Computed values

crystal  theory  remark  reaction energy (each species adsorbed separately) [eV]
the reaction Mo((CH3)3CN)2Cl2* → Mo((CH3)3CN)Cl2* + (CH3)3CN* on Mo(110)  optB88-vdW//rev-vdW-DF2  this method puts whole depositions too far uphill; a bond is so stretched that an adsorbate may be little more than its pieces  -0.44